Calculated properties

| compound | space group | case | functional | remark | result |
|---|---|---|---|---|---|
| low-density amorphous structure of InGaZnO4 at 5.53 grams per cubic centimetre | - | Zn atom (bonded to 4 O; 3.82 Å from the defect) at an O vacancy holding two H (charge +2; as one H on metal and a hydroxyl; the missing O was bonded to 3 In and 1 Ga; nearest metals Ga at 1.9 Å, In at 2.3 Å, In at 2.4 Å, In at 2.6 Å and In at 3.5 Å) | r²SCAN | not checked against measurements; a learned potential made the glass; includes a lasting rearrangement of the glass; without the cell's charged background, about 0.2 eV higher per unit of positive charge; with the core hole its sign may differ | initial-state Zn 1s binding-energy shift (relative to its element's mean in the defect-free film) 0.68 eV; initial-state Zn 1s binding-energy shift (relative to the same atom without the defect) 0.14 eV |
| corundum (aluminum(III) oxide) | - | Co_Al defect, defect charge q = 0, n_def = 1 × 10^20 cm^-3, T = 300 K, RTA solution | HSE06 (partly with r²SCAN force constants) + T-matrix and Boltzmann transport | the same calculation in r2SCAN missed its lab check | phonon frequency (below which 50% of the heat is carried) 4.7 THz; phonon mean free path (below which 50% of the heat is carried) 50 nm |
| the reaction Mo(s) + H2O2(g) → MoO2(s) + H2(g) | - | - | RPBE//rev-vdW-DF2 | not checked against measurements | electronic reaction energy -3.96 eV; reaction free energy with each gas at 1 bar (200 °C) -3.80 eV; reaction free energy with each gas at 1 bar (300 °C) -3.73 eV; reaction free energy with each gas at 1 bar (400 °C) -3.66 eV |
| SiO2/Si(110) interface (model 2) | - | Si dangling bond (backed by three Si, a centre of the Pb family) near the interface, depth in Si = 1.2 Å, relative to interface 1 | HSE06 | one site in one model; this method failed its lab check | vertical level above valence band of Si (charge 0 to -1) 1.31 eV; relaxation energy after the vertical transition (charge 0 to -1) 0.32 eV; vertical level above valence band of Si (charge -1 to 0) 0.60 eV; relaxation energy after the vertical transition (charge -1 to 0) 0.39 eV; mass-weighted displacement ΔQ between the charge states (0/-1) 2.6 amu^½ Å |
| AlMe3 adsorbed on Si0.5Ge0.5(100)-(2×1), with one Cl on each dimer atom | - | molecularly adsorbed at 0.82 per nm² | ωB97M-V//r²SCAN+rVV10 | not checked against measurements; one random arrangement of the alloy; at best metastable, as a reacted form is lower in r2SCAN+rVV10 | adsorption energy (against half a free Al2Me6 molecule) 0.03 eV |
| (101) surface of α-cristobalite SiO2 with a single-silanol density of 4.9 nm⁻² | - | etch step (*O)SiF3 + H2(g) → *OH + SiHF3(g) (H2 breaking the last Si-O back bond; once the site has reacted with 2 HF), 1.63 nm² surface cell | rev-vdW-DF2//r²SCAN+rVV10 | not checked against measurements | adsorption energy before reaction (negative if bound) -0.05 eV; reaction energy (from the separated reactants to the separated products) 1.05 eV; reaction energy (from the separated reactants to the adsorbed products, before desorption) 0.88 eV; desorption energy of the gaseous product 0.18 eV |
| diamond cubic Si | Fd-3m | Be on Si's site, charge -1, C3v but nearly Td symmetry, local vibrational mode: the highest of 2, mainly a stretch of Si-Be, degenerate | r²SCAN | a nearby empty level may soften the modes too much | isotope shift of the harmonic wavenumber (³⁰Si in place of ²⁸Si at a Si 2.20 Å from the defect's Be) -3.0 cm-1 |
| clean (111) facet of Cu | - | tetrakis(dimethylamido)hafnium adsorbed on a full inhibitor layer of acetic acid (bound by AcOH → C2H3O2* + ½ H2; 6.7 per nm²), less one molecule per cell,, 1.48 nm² supercell | transition-state theory on optB88-vdW//r²SCAN+rVV10 | not checked against measurements; with estimated vibrations | Arrhenius activation energy of molecular desorption (250 °C) 0.86 eV; log10 of the rate constant of molecular desorption in s⁻¹ (150 °C) 8.8; log10 of the rate constant of molecular desorption in s⁻¹ (250 °C) 10.8; log10 of the rate constant of molecular desorption in s⁻¹ (350 °C) 12.1 |